Pt6GeSi2 in P31m (at 6 GPa) was studied in PBE, where its D(E) averaged from about 0.2 eV below to about 0.2 eV above E$_{F}$ equals 0.181 states/eV per atom. rock-salt scandium mononitride (-1% (001) biaxial strain) was studied in PBE, where its lowest ω$_{opt}$(Γ) (< 0 if imaginary) equals 262.1 cm^-1. Within PBEsol, SiSn in R-3m (+2% biaxial strain in the (11-20) plane) is found to have a lowest ω$_{opt}$(Γ) (< 0 if imaginary) of 53.31 cm^-1. Within PBEsol, monoclinic CMoNNb in Pm is found to have a V/N of 10.4 A^3/atom.